{"compound": "amorphous In-Ga-Zn oxide (In:Ga:Zn = 2:1:1)", "system": "In atom (bonded to 5 O; 3.78 Å from the defect) at an O vacancy holding one H (charge -1; as H on metal; the missing O was bonded to 1 Ga and 2 Zn; nearest metals Zn at 1.6 Å, Ga at 1.6 Å, Zn at 2.2 Å, Zn at 2.6 Å and In at 3.3 Å)", "method": "HSE06 on r²SCAN geometries", "remark": "such values missed their lab check, which had only other elements; a learned potential made the glass; the structure isn't a minimum in HSE06; it may ionize in a larger cell; metals trap two of the electrons, and in HSE06 such forms are almost never as stable as charge +1", "¹¹⁵In C_Q [MHz]": 249}
{"compound": "low-density a-InGaZnO4 (ρ = 5.53 g/cm³)", "system": "In atom (bonded to 5 O; 3.37 Å from the defect) at interstitial H (charge +1; as a hydroxyl; nearest metals Zn at 2.4 Å, In at 2.6 Å, In at 2.7 Å, Ga at 2.9 Å and In at 3.4 Å)", "method": "HSE06 on r²SCAN geometries", "remark": "such values missed their lab check, which had only other elements; a learned potential made the glass; includes a lasting rearrangement of the glass", "¹¹⁵In C_Q [MHz]": 185}